Calculated properties

SiH3 adsorbed on Ru(0001), 1.02 nm² surface supercell by r2SCAN+rVV10//rev-vdW-DF2 -> average formation energy per adsorbed species at 1.0 per square nanometre, relative to SiH4 and H2 in the gas phase -2.98 eV, average formation energy per adsorbed species at 5.9 per square nanometre, relative to SiH4 and H2 in the gas phase -2.68 eV, average formation energy per adsorbed species at 6.9 per square nanometre, relative to SiH4 and H2 in the gas phase -2.37 eV